rSCAN gives Fe6CN2 (space group P-31m) (external pressure of 15 GPa) a density of states within about 0.2 eV of the Fermi level of 0.873 states/eV per atom, a spin polarisation near the Fermi level of -47.85 % and a largest spin moment on one atom of 1.830 μB. SCAN+rVV10 predicts that V3B4 (space group Immm) ([001]–[010] shear strain: +1.5%) has a density of states within about 0.2 eV of the Fermi level of 0.389 states/eV per atom. PBEsol+SOC gives Co2Pt (space group P-3m1) a density of states within about 0.2 eV of the Fermi level of 0.884 states/eV per atom, a largest spin moment on one atom of 1.746 μB and a largest orbital moment on one atom, in size of 0.087 μB. DFT (LDA) predicts that Mn2Au3 (space group I4/mmm) (+2% biaxial strain in the (001) plane) has a density of states within about 0.2 eV of the Fermi level of 0.494 states/eV per atom, a spin polarisation near the Fermi level of -32.74 %, a largest spin moment on one atom of 3.591 μB, an energy relative to the unstrained cell of 6.121 meV/atom and a mean in-plane stress, positive in tension of 3.398 GPa. DFT (r2SCAN) gives RuTi4Al5 (space group P4/mmm) a density of states within about 0.2 eV of the Fermi level of 0.756 states/eV per atom, a shear modulus (Hill average) of 77.91 GPa, a Young's modulus (Hill average) of 194.6 GPa, an elastic constant C11 of 227.8 GPa, an elastic constant C12 of 68.09 GPa and an elastic constant C13 of 103.8 GPa. DFT-PBEsol gives W3Ru4Ti (space group I4/mmm) a density of states within about 0.2 eV of the Fermi level of 0.846 states/eV per atom, a shear modulus (Hill average) of 93.09 GPa, a Young's modulus (Hill average) of 252.9 GPa, an elastic constant C11 of 382.3 GPa, an elastic constant C12 of 231.6 GPa and an elastic constant C13 of 263.9 GPa. AM05 predicts that Mg4Pt3In (space group P4/mmm) has a density of states within about 0.2 eV of the Fermi level of 0.316 states/eV per atom. TM gives AgInSeTe (space group R3m) (-2.4% isotropic strain within the (0001) plane) a density of states within about 0.2 eV of the Fermi level of 0.269 states/eV per atom, an energy relative to the unstrained cell of 6.750 meV/atom and a mean in-plane stress, positive in tension of -1.344 GPa. DFT-PBEsol gives Hg2MgSSe2 (space group P-3m1) a density of states within about 0.2 eV of the Fermi level of 0.413 states/eV per atom, an elastic constant C11 of 97.79 GPa, an elastic constant C12 of 60.31 GPa, an elastic constant C13 of 55.44 GPa, an elastic constant C33 of 100.3 GPa and an elastic constant C44 of -2.72 GPa. DFT (r2SCAN) gives V4CrMn (space group P4/mmm) (+2.4% isotropic strain within the (100) plane) a density of states within about 0.2 eV of the Fermi level of 0.822 states/eV per atom and a mean in-plane stress, positive in tension of 9.998 GPa. DFT (r2SCAN) gives Cu3Ni2 (space group P-3m1) a density of states within about 0.2 eV of the Fermi level of 1.035 states/eV per atom. HISS predicts that TaRu4Al3 (space group P4/mmm) has a density of states within about 0.2 eV of the Fermi level of 0.247 states/eV per atom, a shear modulus (Hill average) of 143.9 GPa, a Young's modulus (Hill average) of 363.7 GPa, an elastic constant C11 of 462.4 GPa, an elastic constant C12 of 158.4 GPa and an elastic constant C13 of 145.9 GPa. DFT-PBEsol gives RuCoSi (space group P4/nmm) (-1.5% isotropic strain within the (001) plane) a density of states within about 0.2 eV of the Fermi level of 1.272 states/eV per atom, a spin polarisation near the Fermi level of -7.09 %, a largest spin moment on one atom of 0.278 μB, an energy relative to the unstrained cell of 7.384 meV/atom and a mean in-plane stress, positive in tension of -6.431 GPa. DFT (r2SCAN) predicts that ordered Ta0.875Nb0.125 (space group Pmmm) has a density of states within about 0.2 eV of the Fermi level of 1.296 states/eV per atom. DFT (LDA) gives CdPbBiSb (space group I2_12_12_1) a density of states within about 0.2 eV of the Fermi level of 0.171 states/eV per atom. DFT (LDA) gives HfIr (space group P4/mmm) a density of states within about 0.2 eV of the Fermi level of 0.795 states/eV per atom, a mean Fermi velocity of 5.089 10⁵ m/s, a shear modulus (Hill average) of 70.47 GPa, a Young's modulus (Hill average) of 193.2 GPa, an elastic constant C11 of 326.0 GPa and an elastic constant C12 of 183.2 GPa. MS-B86bl predicts that Zr3NO (space group R-3) ([1-100]–[0001] shear strain: +2.25%) has a density of states within about 0.2 eV of the Fermi level of 0.471 states/eV per atom. DFT (LDA) predicts that IrF4 (space group Fdd2) (at 5 GPa) has a density of states within about 0.2 eV of the Fermi level of 0.728 states/eV per atom and a spin polarisation near the Fermi level of -78.76 %. DFT (r2SCAN) gives NiAs-type AuSn (ε_[0001] = -1.5%, uniaxial) a density of states within about 0.2 eV of the Fermi level of 0.313 states/eV per atom and a mean Fermi velocity of 12.10 10⁵ m/s. DFT-PBEsol gives Zr5S4 (space group I4/m) (+1.5% isotropic strain within the (001) plane) a density of states within about 0.2 eV of the Fermi level of 0.735 states/eV per atom, an energy relative to the unstrained cell of 4.301 meV/atom and a mean in-plane stress, positive in tension of 2.197 GPa. optB88-vdW predicts that IrPd5 (space group C2/m) (with the lattice vectors of IrNi5) has a density of states within about 0.2 eV of the Fermi level of 1.157 states/eV per atom. PBEsol+D3(BJ) predicts that Au3In2 (space group P-3m1) has a density of states within about 0.2 eV of the Fermi level of 0.278 states/eV per atom. hybrid DFT (HSE06) gives Hf3Mo2C2N3 (space group R3m) (with the lattice vectors of Hf3Cr2C2N3) a density of states within about 0.2 eV of the Fermi level of 0.344 states/eV per atom. r²SCAN-L gives YSn2 (space group P6/mmm) a density of states within about 0.2 eV of the Fermi level of 0.761 states/eV per atom and a mean Fermi velocity of 5.671 10⁵ m/s.